{"compound": "low-density a-InGaZnO4 (ρ = 5.24 g/cm³)", "system": "In atom (with a share of the trapped electrons; neighbours O at 2.10, 2.19, 2.34 and 2.63 Å; nearest metal Zn at 2.86 Å; 2.0 Å from the defect) at an O vacancy holding one H (charge -1; as H on metal; the missing O was bonded to 1 In, 2 Ga and 1 Zn; nearest metals Zn at 1.6 Å, In at 2.0 Å, Ga at 2.3 Å, In at 3.2 Å and Ga at 3.4 Å)", "method": "r2SCAN meta-GGA", "remark": "such values missed their lab check, which had only other elements; a learned potential made the glass; it may ionize in a larger cell; metals trap two of the electrons, and in HSE06 such forms are almost never as stable as charge +1; the sign means little, as η is near 1", "C_Q (e²qQ/h) of ¹¹⁵In [MHz]": -298, "quadrupolar asymmetry": 0.93}